Computed values

We ran TASK on substitutional nitrogen (N_O) near the interface in an amorphous Al2O3-on-InGaZn4O7 stack, both layers amorphous (interface 1, depth 2.3 Å into a-Al2O3, 4 aluminum neighbors) (remark: one site in one model; the glass itself may hold the carrier; includes a wider rearrangement of the stack; not converged with the cell's size; the same calculation in HSE06 missed its lab check) and found that its transition level above valence band of amorphous InGaZn4O7 (+4/0) is 0.81 eV. When the reaction O-SnCl3* + NH3 → O-SnCl2(NH2)* + HCl (co-reactant's ligand exchange; following O-H* + SnCl4 → O-SnCl3* + HCl; the grafted Sn is bonded to one O of the surface) on OH-terminated α-cristobalite SiO2(101) with 4.9 OH nm⁻² as single silanols (1.63 nm² supercell) is calculated with HSE06-D3(BJ)//r2SCAN+rVV10, the lowest unoccupied level of the slab (after the step, with any gaseous product gone, relative to vacuum) is -2.89 eV. When Pd on Zr's site in monoclinic ZrO2 (P21/c) (net spin 1 μB at charge +1 and 0 μB at charge 0) is calculated with r²SCAN (remark: the same atoms are lower as another defect), the mass-weighted displacement ΔQ between the charge states (+1/0) is 2.00 amu^½ Å and the largest displacement of an atom between the charge states (+1/0) is 0.13 Å. We ran ωB97M-V//ωB97X-D3(BJ) on the gas-phase protolysis SiH(N(CH3)2)3 + CH3OH → SiH(N(CH3)2)2(OCH3) + HN(CH3)2 and found that its Eckart tunneling factor at the highest transition state (100 °C) is 2.1, its Eckart tunneling factor at the highest transition state (200 °C) is 1.6, its Eckart tunneling factor at the highest transition state (300 °C) is 1.4 and its Eckart tunneling factor at the highest transition state (400 °C) is 1.2. We ran rev-vdW-DF2//r2SCAN+rVV10 on the reaction O(surface) + 2 HF(g) → 2 F(surface) + H2O(g) on fluorinated monoclinic HfO2(001), with 7.6 bridging F per nm², after replacing 5.7 O per nm² by 2 F each (1.05 nm² cell) (remark: not checked against measurements; the starting surface has a lower form) and found that its mean reaction energy (from zero up to this coverage) is -1.31 eV and its mean reaction energy (from 3.8 per nm² up to this coverage) is -0.75 eV. When one Kr atom in methylated silica glass (SiCOH) with equal numbers of methyl groups and Si atoms (simulation cell Si22C22O33H66) (static structure, most stable location in one simulation box, center-to-nearest-atom distance in undisturbed glass: 2.64 Å, shortest contact: Kr···H 2.80 Å) is calculated with r2SCAN+rVV10 (remark: the glass is a bond-switching model), the Bader charge of Kr is 0.01 e, the largest displacement of an atom of the glass is 0.32 Å and the strain energy of the glass is 0.03 eV. When the reaction GeH3(g) + H* → GeH4(g) (abstraction by a radical) at a surface Ge atom next to Si on Si(001)-(2×1):H (2.36 nm² supercell) is calculated with r2SCAN+rVV10 (remark: its k-points omit Γ, so the gap may be too wide), the highest occupied level of the slab (before the step, relative to vacuum) is -5.38 eV, the lowest unoccupied level of the slab (before the step, relative to vacuum) is -3.39 eV and the highest occupied level of the slab (after the step, with any gaseous product gone, relative to vacuum) is -5.10 eV. When N-substituted t-phase Hf0.5Zr0.5O2 (space group P42/nmc), 3.12% of anion sites N, 1.56% of O sites vacant for charge compensation (εxx = εyy = +2% referred to the polar phase's (111) plane, this phase's own lowest-energy orientation, one SQS realization, Hf16Zr16O61N2) is calculated with r2SCAN+rVV10 (remark: the tetragonal cell is distorted, and is tetragonal only on average), the density is 8.147 g/cm³ and the effective polar phonon frequency is 255 cm-1. When interstitial H paired with Mn substituting for Ir in Ir (No. 225) (108-site supercell, pair separation 1.98 Å, 4 common host neighbors, H coordinated by 5 Ir) is calculated with r²SCAN (remark: not checked against measurements), the binding energy (positive if they attract) is 0.165 eV. When C on N's site next to Hf on Al's site in wurtzite AlN (P63mc) (charge +1, spin 1/2, about C3v symmetry, nucleus: N with 4 Al at 1.89 to 1.90 Å, 2.94 Å from the atom with the most spin, mean of 3 alike) is calculated with HSE06, the isotropic ¹⁴N hyperfine coupling a is 5.12 MHz, the axial ¹⁴N hyperfine coupling b (A∥ = a + 2b) is 3.02 MHz, the quadrupole coupling eQVzz/h of ¹⁴N is 0.20 MHz, the field-gradient asymmetry η is 0.82, the net spin on the atom (in its Voronoi cell) is 0.054 electrons and the net s spin on the atom (in its PAW sphere) is 0.003 electrons. We ran rev-vdW-DF2 on SiH2I2* → SiH2I* + I* on the Si-terminated tetragonal WSi2(112) surface with 4.0 N(CH3)2/nm² preadsorbed (surface cell area 1.24 nm²) (remark: not checked against measurements) and found that its reaction energy (each species adsorbed separately) is -0.92 eV. When SiCl4 adsorbed on Co/Si-terminated CoSi(100) precovered with 13.7 Si per nm² (1.17 nm² cell) is calculated with optB88-vdW//rev-vdW-DF2 (remark: the same calculation in rev-vdW-DF2 missed its lab check on clean surfaces; it binds differently on the clean surface), the change in adsorption energy from the clean surface (positive if weaker) is 0.16 eV. When an Al vacancy defect paired with Si at the Al position in rhombohedral LaAlO3 (in the q = -2 charge state) is calculated with r²SCAN (remark: such values missed their lab check, which had only other elements), the initial-state La 3d binding-energy shift from the perfect crystal (one atom 2.6 Å from the defect's centre) is -0.20 eV, the initial-state Al 2p binding-energy shift from the perfect crystal (mean over 2 atoms 4.3 Å from the defect's centre) is -0.45 eV, the initial-state La 3d binding-energy shift from the perfect crystal (mean over 3 atoms 4.5 Å from the defect's centre) is -0.25 eV and the initial-state Al 2p binding-energy shift from the perfect crystal (one atom 5.8 Å from the defect's centre) is -0.45 eV. We ran PBEsol on r2SCAN geometries on an extra Ni atom in amorphous As2Se3 (mean over cells' lowest sites) (remark: not checked against measurements; a learned potential made the glass; the guest binds to a flaw of the glass in some cells; charge or spin leaves the guest in some cells; inside a band) and found that its transition level above valence band (+3/+2) is -0.24 eV. We ran B2GP-PLYP-D3(BJ)//ωB97X-D3(BJ) on the gas-phase dissociative electron attachment e⁻ + LaCl3(NMe3) → LaCl3⁻ + NMe3 (remark: not checked against measurements) and found that its thermochemical threshold energy at 0 K is 0.19 eV. We ran HSE06-D3(BJ)//r2SCAN+rVV10 with a ωB97M-V cluster correction on the etch step I(g) → I (on the site's own Ge), with none of the surface's bonds parted (the first reaction of I• near the Ge-Ge back bond of (*Ge)3GeI) on (111) surface of germanium with one H atop every top-layer Ge atom (1.25 nm² surface cell) (remark: not checked against measurements; without the halogen atom's spin-orbit coupling) and found that its adsorption energy before reaction (negative if bound) is -0.41 eV. When intact adsorbed (2,4-dimethylpentadienyl)(ethylcyclopentadienyl)ruthenium on hydroxylated α-Al2O3(0001) slab carrying 15.3 bridging OH groups per square nanometer of surface (coverage 0.73 × 10¹⁴ cm⁻²) is calculated with r2SCAN on r2SCAN+rVV10 geometries, the shift of the vacuum level by the adsorbate (relative to the adsorbate-free surface) is 0.00 eV. We ran r²SCAN on an O atom (bonded to 3 Ga; 2.80 Å from the defect) at an O vacancy holding one H (charge -1; as H on metal; the missing O was bonded to 3 Ga; nearest metals Ga at 1.7 Å, Ga at 1.7 Å, Ga at 2.0 Å, Ga at 3.3 Å and Ga at 3.3 Å) in Ga2O3 in the amorphous phase (remark: such values missed their lab check; a learned potential made the glass; metals trap two of the electrons) and found that its quadrupole coupling C_Q of ¹⁷O is 3.58 MHz and its field-gradient asymmetry η is 0.71. When Tc at the In position in bixbyite In2O3 (No. 206) (at the In site with 6 O neighbors (average distance 2.19 Å), spin moment 1 μB in the +3 charge state and 2 μB in the +2 charge state) is calculated with DD-r2SCAN (remark: the host also self-traps holes; such barriers missed their lab check, and real ones can be far lower), the Marcus capture barrier (hole capture at charge +2) is 0.00 eV. When Ca in an interstitial position in Si (charge 0, spin 1, about C3v symmetry, nucleus: Si with 4 Si at 2.31 to 2.49 Å and 1 Ca at 2.56 Å, 2.56 Å from the atom with the most spin, mean of 3 alike) is calculated with HSE06 (remark: probably depends on the cell's size; the isotropic part lacks core polarization), the isotropic ²⁹Si hyperfine coupling a is -45.9 MHz and the axial ²⁹Si hyperfine coupling b (A∥ = a + 2b) is -1.00 MHz. When an ordered monolayer of the carboxylic acid C9H18O2 (R-COOH → RCOO* + ½ H2, R = octyl) on bare WC(0001), ending in W (Γ = 4.55 molecules nm⁻², 1/cell) is calculated with optB88-vdW on rev-vdW-DF2 geometries (remark: not checked against measurements; noisy by about 0.05 eV), the work function of the uncoated surface is 5.07 eV. When a surface Ru atom (bonded to 9 Ru, and to N of the adsorbate; 0.2 Å above the adsorbate-free surface's top heavy atom) beside intact adsorbed Hf(NEt2)4 on clean Ru(0001) (coverage 0.63 × 10¹⁴ cm⁻²) is calculated with r2SCAN on r2SCAN+rVV10 geometries, the Bader charge of Ru (ground state) is 0.02 e and the Bader charge of Ru (with the core hole, counting its charge) is -0.24 e. We ran HSE06 on Cr at the Ga position in ordered Ga0.25Al0.75P (No. 215) (atomically ordered alloy) (remark: less sure for a partly filled d or f shell; a charge may not be stable; this method missed its lab check) and found that its transition level above valence band (-1/-2) is 2.28 eV and its transition level below conduction band (-1/-2) is 0.02 eV. We ran HISS + one-dimensional multiphonon theory with HSE06 coupling on Sn on Ga's site next to a vacancy of As in zinc-blende GaAs (F-43m) (net spin 0 μB at charge +2 and 1 μB at charge +1) (remark: one charge is never the lowest (negative U); the carrier changes its orbital on the way; such values missed their lab check badly, and real capture can be far faster) and found that its direct multiphonon capture cross-section at 300 K (hole capture at charge +1) is 3.2e-22 cm². When one Ar atom in Y2O3 glass (static structure, most stable location in one simulation box, center-to-nearest-atom distance in undisturbed glass: 1.04 Å, shortest contact: Ar···O 2.84 Å) is calculated with r2SCAN+rVV10 (remark: a learned potential made the glass; bonds of the glass change), the harmonic wavenumber of the guest with the glass held still (highest mode) is 200 cm-1, the harmonic wavenumber of the guest with the glass held still (2nd highest mode) is 150 cm-1 and the harmonic wavenumber of the guest with the glass held still (3rd highest mode) is 80 cm-1. When Re diffusion via vacancies in Zr (No. 194) (on the Zr sublattice, in a pair with one Zr vacancy) is calculated with optB86b-vdW on r2SCAN geometries (remark: the same calculation in r2SCAN missed its lab check on differences between solutes), the activation energy of diffusion with equilibrium vacancies is 2.90 eV and the activation energy of diffusion at a fixed vacancy concentration is 0.73 eV. When the aqueous conversion of [Sr(C4H5O6)(H2O)7]⁺ (dodecahedral, singlet, ligand bound by 1 carboxyl O, protonated at alcohol O ×2 and carboxyl O) to [Sr(C4H5O6)(H2O)5]⁺ (dodecahedral, singlet, ligand bound by 2 alcohol OH and 1 carboxyl O, protonated at carboxyl O and coordinated alcohol O ×2) (balanced by liquid water; ligand, in any protonation state: L-tartrate) is calculated with PBE0-D3(BJ)/SMD//B3LYP-D4 with no outer waters (remark: not checked against measurements), the standard Gibbs energy change at 25 °C is 9.2 kJ/mol. We ran RPBE//rev-vdW-DF2 on Si2Cl6* → SiCl2SiCl3* + Cl*, Ni/Si-terminated NiSi(111), 1.9 acac nm⁻² precoverage (1.54 nm² cell, acac: acetylacetonate) (remark: the reactant is unbound in this method, so this means little) and found that its activation barrier from the adsorbed reactant is 1.39 eV. When NH3-assisted hydrolysis of the Si–N bond in the silicon nitride cluster model Si(NHSiH3)F2-NHSiH3 in aqueous solution (1 M etchant, 3 more waters treated explicitly, associative channel) is calculated with LC-ωPBE-D3(BJ)/SMD//B3LYP-D4 (remark: this method missed its lab check; ωB97M-V's Si-N barriers are far below those from measured etch rates), the Gibbs energy barrier at 25 °C (largest rise from the reactants or any minimum reached first) is 41.8 kJ/mol and the log10 of the Eyring rate per bond in s⁻¹ (25 °C, 1 mol/L of etchant) is 5.5. When Mg at the Si position paired with Mg at the Si position in 4H-SiC (No. 186) (4H polytype, charge +1, spin 5/2, on the hexagonal site of Si and the quasi-cubic site of Si, about Cs symmetry, nucleus: C with 4 Si at 1.88 to 1.89 Å, 5.58 Å from the atom with the most spin, mean of 2 alike) is calculated with PBEsol on HSE06 geometries (remark: not a gapped ground state in this method), the isotropic ¹³C hyperfine coupling a is 1.86 MHz, the axial ¹³C hyperfine coupling b (A∥ = a + 2b) is 1.72 MHz and the net spin on the atom (in its Voronoi cell) is 0.100 electrons. When the reaction SiHCl3* → SiHCl2* + Cl* on Si-terminated CoSi2(111) precovered with 9.0 Cl per nm² (1.12 nm² cell) is calculated with optB88-vdW//rev-vdW-DF2 (remark: not checked against measurements; the surface itself rearranges; the layer rearranges into a higher form than its reference, and a lower one may exist; may include a further rebuilding of the surface), the reaction energy (each species adsorbed separately) is 1.75 eV. When a non-defective Al-O bond near the Al2O3-on-In0.5Ga0.5As(001) interface (cation-terminated) (1.3 Å into the amorphous Al2O3 from interface 1, the upper cation-terminated (001) face of In0.5Ga0.5As against Al2O3, total charge 0, reaction: among the atoms of Al-O + HCl, a step that breaks In-Cl, O-Al, Al-O and O-H and forms As-In, O-H, Al-O and Al-Cl) is calculated with RPBE (remark: one path at one site in one model; an end point may not be fully relaxed; the path dips below its end; not checked against measurements), the energy of the final state relative to the neutral site alone and HCl in the gas is 1.86 eV.